| Formula | Case | Theory | Remark | ΔE_ads (negative when energetically favorable) [eV] |
|---|---|---|---|---|
| clean AlN(0001̄) surface with aluminum adatoms in a (2×2) arrangement | reaction GaH(g) → GaH* (adsorption of a growth species), 1.00 nm² simulation cell | HSE06-D3(BJ)//r2SCAN+rVV10 | not checked against measurements; a bond of the slab itself opens | -2.49 |